Computed values

| formula | symmetry | system | method | lowest q = 0 optical phonon frequency ν_opt (minus sign if imaginary) [1/cm] |
|---|---|---|---|---|
| Cd₂ZnTe₃ | Cmc2₁, orthorhombic | - | DFT (PBEsol) | 26.30 |
| CaCo₂Si₂ | I4/mmm, tetragonal | uniaxial [110] strain of +3% | MACE-MPA-0 (machine-learned potential) | 171.9 |